First-principles data

Calculations on a dilute Cu solute in WMo (space group Fd-3m) with r²SCAN yield a solution energy of Cu of 1.32 eV, an enthalpy of solution of Cu at saturation of 1.32 eV, a relaxation volume of the Cu solute of -2.9 Å3 and a heat of solution at saturation minus that from the element of 0.00 eV.
With r²SCAN, we obtain for a dilute Cu solute in Ta2MoIr (space group Fm-3m) a solution energy of Cu of -0.06 eV, an enthalpy of solution of Cu at saturation of -0.06 eV, a relaxation volume of the Cu solute of -5.2 Å3 and a heat of solution at saturation minus that from the element of 0.00 eV.
With r²SCAN, we obtain for a dilute Cu dopant in Ti₃SiN (space group Cmcm) a solution energy of Cu of -0.19 eV, an enthalpy of solution of Cu at saturation of 0.05 eV, a relaxation volume of the Cu solute of 0.8 Å3 and a heat of solution at saturation minus that from the element of 0.25 eV.
Calculations on a dilute Cu dopant in Ta₃MoCo₂ (space group Fmm2) with r²SCAN yield a solution energy of Cu of 0.44 eV, an enthalpy of solution of Cu at saturation of 0.44 eV, a relaxation volume of the Cu solute of 1.8 Å3 and a heat of solution at saturation minus that from the element of 0.00 eV.
Calculations on a dilute Cu dopant in FeB-type titanium monosilicide (space group Pnma) with r²SCAN yield a solution energy of Cu of 0.72 eV, an enthalpy of solution of Cu at saturation of 0.84 eV, a relaxation volume of the Cu solute of 1.2 Å3 and a heat of solution at saturation minus that from the element of 0.12 eV.
With r²SCAN, we obtain for a dilute Cu solute in CaTa2Ir2 (space group I4/mmm) a solution energy of Cu of 0.50 eV, an enthalpy of solution of Cu at saturation of 0.57 eV, a relaxation volume of the Cu solute of -6.3 Å3 and a heat of solution at saturation minus that from the element of 0.07 eV.
With r²SCAN, we obtain for a dilute Cu dopant in Hf₃Co (space group Cmcm) a solution energy of Cu of -0.29 eV, an enthalpy of solution of Cu at saturation of 0.17 eV, a relaxation volume of the Cu solute of 1.4 Å3 and a heat of solution at saturation minus that from the element of 0.46 eV.
Calculations on a dilute Cu solute in TaNbW (space group Fmm2) with r²SCAN yield a solution energy of Cu of 1.00 eV, an enthalpy of solution of Cu at saturation of 1.03 eV, a relaxation volume of the Cu solute of -4.8 Å3 and a heat of solution at saturation minus that from the element of 0.03 eV.
With r²SCAN, we obtain for a dilute Cu dopant in Zr₄C₃ (space group C2/m) a solution energy of Cu of 0.92 eV, an enthalpy of solution of Cu at saturation of 1.09 eV, a relaxation volume of the Cu solute of 12.0 Å3 and a heat of solution at saturation minus that from the element of 0.16 eV.
With r²SCAN, we obtain for a dilute Cu dopant in Hf₃Mn₈Al (space group P3m1) a solution energy of Cu of -0.09 eV, an enthalpy of solution of Cu at saturation of 0.20 eV, a relaxation volume of the Cu solute of 0.6 Å3 and a heat of solution at saturation minus that from the element of 0.28 eV.
Calculations on a dilute Cu dopant in Cr₃Si₄ (space group I4/mmm) with r²SCAN yield a solution energy of Cu of 1.00 eV, an enthalpy of solution of Cu at saturation of 1.01 eV and a relaxation volume of the Cu solute of 0.1 Å3.
Calculations on a dilute Cu solute in alpha-WB (space group I41/amd) with r²SCAN yield a solution energy of Cu of 1.22 eV, an enthalpy of solution of Cu at saturation of 1.22 eV, a relaxation volume of the Cu solute of -1.8 Å3 and a heat of solution at saturation minus that from the element of 0.00 eV.
With r²SCAN, we obtain for a dilute Cu solute in TaMoB2 (space group Amm2) a solution energy of Cu of 1.32 eV, an enthalpy of solution of Cu at saturation of 1.32 eV, a relaxation volume of the Cu solute of 7.2 Å3 and a heat of solution at saturation minus that from the element of 0.00 eV.
With r²SCAN, we obtain for a dilute Cu dopant in Ta₄W (space group I4/m) a solution energy of Cu of 0.80 eV, an enthalpy of solution of Cu at saturation of 0.80 eV, a relaxation volume of the Cu solute of -3.6 Å3 and a heat of solution at saturation minus that from the element of 0.00 eV.